Computed values

GW (G₀W₀@LDA) run on rock-salt CaS in Fm-3m, at 0.5 GPa finished: calculated smallest valence-to-conduction band gap at the same k-point = 5.061 eV [experiment: CaS (NaCl type, Fm-3m) at ambient pressure: smallest direct gap = 5.34 eV (single crystal, 2 K, direct gap at X point)]
PBE+U run on ZnSe (zinc selenide) in I-4m2, tetragonal, lattice parameters set to MnSe values finished: bulk modulus = 26 GPa [experiment: unstrained ZnSe (F-43m): bulk modulus = 61.8 GPa]